With r2SCAN meta-GGA, we obtain for tetragonal MgCuP (P4/nmm) a bulk modulus B of 104 GPa.